4H-SiC [P63mc], Cl on C's site, on the hexagonal site of C, net spin 0 μB at charge +1 and 1 μB at charge 0 by DD-r2SCAN (remark: the spin is unsure; a lower electronic state was found; such barriers missed their lab check, and real ones can be far lower) => non-radiative electron-capture barrier by Marcus theory, starting from charge state +1 0.01 eV, E_b (Marcus), hole capture, q = 0 1.22 eV